Compound; Space group; Theory; Energy of formation [eV/atom]
La₂Sb₅; P2₁/m; r2SCAN+rVV10; -0.9
In₅Ga₂; P1̄; r2SCAN; 0.0
K₃LaSc₂Te₆; C2/m; r2SCAN+rVV10; -1.6
Zr₂Co₃Cu₄; Fmmm; r2SCAN; -0.2
Sc₈Ga₂Si; C2/m; r2SCAN; -0.4
MnGeS₃; P2₁/c; r2SCAN+rVV10; -0.6
HfTe; I41md; r2SCAN; -0.7
Tl₂Se₅; C2/m; r2SCAN+rVV10; -0.2
ZrCu₆Zn₆; Immm; r2SCAN; -0.2
Li₂Sr₂UTe₅; C2/m; r2SCAN+rVV10; -1.4
AgGa₆Al₃; Cmc2₁; r2SCAN; 0.1
Cs₂BaPb₂Se₄; C2/m; r2SCAN+rVV10; -1.3
YRu₆As₄; P6̄m2; r2SCAN; -0.5
CsOsF₆; R3̄m; r2SCAN; -2.4
Li₃Mn₃VS₈; R3̄m; r2SCAN; -1.1
Hf₃Pt₁₂Zn; P4/mmm; r2SCAN; -1.0
TaVMo; P4/nmm; r2SCAN; -0.1
La₄NS₃; Cmmm; r2SCAN; -2.2
RbCeCo₂Cl₈; R3̄; r2SCAN+U+rVV10; -1.7
Ca₃SnTe₄; Cmmm; r2SCAN+rVV10; -1.5
BaRh₅P₃; Cmcm; r2SCAN; -0.9
CrPt₆Sn; P4/mmm; r2SCAN; -0.3
Sc₃Hf₄TaN₈; R3̄m; r2SCAN; -2.0
TlNpF5; Immm; r2SCAN+U; -3.3